With DFT-PBEsol, we obtain for CdAu2GeSe2S2 (P1, no. 1) (remark: doubtful) a static dielectric constant of 11.4.